Computed values

Task: estimate the GGA-PBE result for the (100) surface of CaFe2PAs [I4mm] (7.8 Å film) (remark: doubtful).
Answer: ⟨d<sub>NN</sub>⟩ 2.334 Å, separation of the film's two opposite outermost atomic planes 6.343 Å and minimum nearest-neighbour distance 2.095 Å

Task: estimate the HSE06 result for Ge<sub>5</sub>Si [P3m1, trigonal].
Answer: computed band gap E<sub>g</sub> 0.81 eV

Task: estimate the HSE06@PBE result for a (110) slab of zinc-blende aluminium nitride (thickness t = 9.3 Å).
Answer: electron affinity 2.64 eV
Experimentally, AlN (wurtzite, P63mc) has an electron affinity of 1.9 eV (298 K).

Q: What does GGA-PBE give for a (11-20) slab of rhombohedral sodium niobium oxide [R3c, rhombohedral] (thickness t = 5.5 Å) (remark: doubtful: it includes the strain energy of another functional's geometry)?
A: The surface energy γ is 0.74 J/m2.